Task: estimate the r2SCAN meta-GGA result for hydrogen interstitial close to the amorphous HfO2/amorphous Al2O3 interface (z = 1.4 Å into a-Al2O3 (z = 0 at interface 2), nearest bonded atoms 1 O at q = +1 and 2 Hf at q = -1) (remark: one site in one model; shallow levels aren't counted; its depth differs with its charge).
Answer: equilibrium trap charge state with E_F at E_v of a-HfO2 1 e and thermodynamically stable charge state for E_F at the a-HfO2 CBM -1 e

Task: estimate the HISS result for oxygen interstitial close to the amorphous HfO2/amorphous SiO2 interface (1.8 Å into the amorphous HfO2 from interface 2, bonded to 4 Hf at charge +2, bonded to 2 Hf + 1 Si at charge -2) (remark: one site in one model; shallow levels aren't counted; includes a wider rearrangement of the stack; the defect moves or rebonds away from this site; its depth differs with its charge).
Answer: equilibrium trap charge state with E_F at E_v of a-HfO2 2 e and thermodynamically stable charge state for E_F at the a-HfO2 CBM -2 e